Crystal, Space group, System, Functional, Remark, Result
C4Ta2WZr(100) surface, No. 119, 6.7 Å thick film, r2SCAN+SOC, -, calculated E_g 0.00 eV
AlCr(110) surface, No. 129, 12.6 Å thick film, LDA, -, E_vac − E_F 4.65 eV
Ga12PdY4, No. 229, "Sc incorporated on the Y sublattice (Sc(Y)), with 12.5% scandium", r2SCAN, doubtful, "near-Fermi-level density of states (DOS, window half-width ≈ 0.4 eV) 0.236 states/eV per atom"
CuHfPd2, No. 123, -, PET-OMat-S (machine-learned potential), without LO-TO splitting, maximum zone-center phonon frequency (no LO-TO splitting) 210 cm⁻¹